Computed values

At the LC-ωPBE-D3(BJ)/SMD//B3LYP-D4 with no outer waters and a literature proton hydration energy level, the acid dissociation C₅H₁₀NO₄⁺ ⇌ C₅H₉NO₄ + H⁺ in water (ligand, in any protonation state: L-glutamate) (remark: the same calculation in ωB97M-V/SMD missed its lab check; the method's mean absolute error on like measurements is 3.8 log units) shows an ionisation constant pKa at 25 °C of 3.1.

At the ωB97M-V/SMD//B3LYP-D4 with no outer waters and a literature proton hydration energy level, the loss of H⁺ from the neutral complex [MoO₂(H₂PO₄)₂(H₂O)₂] to give [MoO₂(H₂PO₄)₂(OH)(H₂O)]⁻ in water (ligand, in any protonation state: phosphate) (remark: this method missed its lab check; the method's mean absolute error on like measurements is 4.1 log units) shows an ionisation constant pKa at 25 °C of -5.9 and a standard-state reaction Gibbs free energy (25 °C) of -33.4 kJ mol⁻¹.

At the ωB97M-V/SMD//B3LYP-D4 with 12 explicit outer waters level, [CoCl(H₂O)₅]⁺ = [CoCl(OH)(H₂O)₃] + H₂O + H⁺ (aqueous) (remark: this method missed its lab check; the method's mean absolute error on like measurements is 1.6 log units) shows an ionisation constant pKa at 25 °C of 11.1 and a standard-state reaction Gibbs free energy (25 °C) of 63.5 kJ mol⁻¹.

According to ωB97M-V/SMD//B3LYP-D4 with 12 explicit outer waters, the aqueous equilibrium [RuF(H2O)5]²⁺ ⇌ [RuF(OH)(H2O)4]⁺ + H⁺ (remark: this method missed its lab check; the method's mean absolute error on like measurements is 1.6 log units) has an ionisation constant pKa at 25 °C of 3.4 and a standard-state reaction Gibbs free energy (25 °C) of 19.6 kJ mol⁻¹.

According to r2SCAN-D4/SMD//B3LYP-D4 with 12 explicit outer waters, the loss of H⁺ from the neutral complex [NbO(C₆H₅O₂)(OH)₂(H₂O)] to give [NbO(C₆H₄O₂)(OH)₂(H₂O)]⁻ in water (ligand, in any protonation state: catecholate) (remark: the same calculation in ωB97M-V/SMD missed its lab check; the method's mean absolute error on like measurements is 2.6 log units) has an ionisation constant pKa at 25 °C of 1.3.

At the r2SCAN-D4/SMD//B3LYP-D4 with no outer waters and a literature proton hydration energy level, the acid dissociation C₆H₆NO₂⁺ ⇌ C₆H₅NO₂ + H⁺ in water (ligand, in any protonation state: picolinate) (remark: the same calculation in ωB97M-V/SMD missed its lab check; the method's mean absolute error on like measurements is 3.4 log units) shows an ionisation constant pKa at 25 °C of -0.5.

According to LC-ωPBE-D3(BJ)/SMD//B3LYP-D4 with no outer waters and a literature proton hydration energy, the ionization of [Ru(H₂O)₆]²⁺ in water to H⁺ and the conjugate base [Ru(OH)(H₂O)₅]⁺ (remark: the same calculation in ωB97M-V/SMD missed its lab check; the method's mean absolute error on like measurements is 4.1 log units) has an ionisation constant pKa at 25 °C of 11.6.

At the r2SCAN-D4/SMD//B3LYP-D4 with 12 explicit outer waters level, the acid dissociation C₄H₆NO₄⁻ ⇌ C₄H₅NO₄²⁻ + H⁺ in aqueous solution (ligand, in any protonation state: L-aspartate) (remark: the method's mean absolute error on like measurements is 2.0 log units) shows an ionisation constant pKa at 25 °C of 8.7.

At the PBE0-D3(BJ)/SMD//B3LYP-D4 with no outer waters and a literature proton hydration energy level, the loss of H⁺ from the neutral complex [Ru(HO₂)(OH)₃(H₂O)₂] to give [Ru(HO₂)(OH)₄(H₂O)]⁻ in water (ligand, in any protonation state: peroxide) (remark: the same calculation in ωB97M-V/SMD missed its lab check; the method's mean absolute error on like measurements is 4.1 log units) shows an ionisation constant pKa at 25 °C of 7.8.

According to DLPNO-CCSD(T)/CBS//B3LYP-D4 plus ωB97M-V/SMD solvation with no outer waters and a literature proton hydration energy, the aqueous equilibrium [CdCl3(H2O)3]⁻ ⇌ [CdCl3(OH)]²⁻ + 2 H2O + H⁺ (remark: the same calculation in ωB97M-V/SMD missed its lab check; the method's mean absolute error on like measurements is 4.4 log units) has an ionisation constant pKa at 25 °C of 9.4.

According to r2SCAN-D4/SMD//B3LYP-D4 with no outer waters and a literature proton hydration energy, the ionization equilibrium [Co(HSO₄)(H₂O)₅]⁺ ⇌ H⁺ + [Co(SO₄)(H₂O)₅] in aqueous media (ligand, in any protonation state: sulfate) (remark: the same calculation in ωB97M-V/SMD missed its lab check; the method's mean absolute error on like measurements is 4.0 log units) has an ionisation constant pKa at 25 °C of -2.5.

At the DLPNO-CCSD(T)/CBS//B3LYP-D4 plus ωB97M-V/SMD solvation with no outer waters and a literature proton hydration energy level, the acid dissociation C₄H₁₄N₃⁺ ⇌ C₄H₁₃N₃ + H⁺ in water (ligand, in any protonation state: diethylenetriamine) (remark: the same calculation in ωB97M-V/SMD missed its lab check; the method's mean absolute error on like measurements is 3.2 log units) shows an ionisation constant pKa at 25 °C of 12.1.

At the ωB97M-V/SMD//B3LYP-D4 with 12 explicit outer waters plus a DLPNO-CCSD(T) correction found without them level, the aqueous equilibrium [RuO2(OH)(H2O)2]⁺ ⇌ [RuO(OH)4] + H⁺ (remark: the same calculation in ωB97M-V/SMD missed its lab check; the method's mean absolute error on like measurements is 1.9 log units; a closed shell was kept, though an open one is lower; a structure keeps a stray imaginary mode) shows an ionisation constant pKa at 25 °C of 7.7.

At the ωB97M-V/C-PCM//B3LYP-D4 with no outer waters and a literature proton hydration energy level, the reaction [Hf(OH)₂(H₂O)₆]²⁺ ⇌ [Hf(OH)₃(H₂O)₄]⁺ + H₂O + H⁺ in aqueous solution (remark: the same calculation in ωB97M-V/SMD missed its lab check) shows an ionisation constant pKa at 25 °C of -5.8.

At the ωB97M-V/C-PCM//B3LYP-D4 with no outer waters and a literature proton hydration energy level, the aqueous equilibrium [MoO2Cl2(OH)(H2O)]⁻ ⇌ [MoO3Cl2(H2O)]²⁻ + H⁺ (remark: the same calculation in ωB97M-V/SMD missed its lab check) shows an ionisation constant pKa at 25 °C of 6.8.

At the r2SCAN-D4/SMD//B3LYP-D4 with no outer waters and a literature proton hydration energy level, the aqueous equilibrium [Sb(OH)4(H2O)2]⁺ ⇌ [Sb(OH)5(H2O)] + H⁺ (remark: the same calculation in ωB97M-V/SMD missed its lab check; the method's mean absolute error on like measurements is 4.0 log units) shows an ionisation constant pKa at 25 °C of -5.1.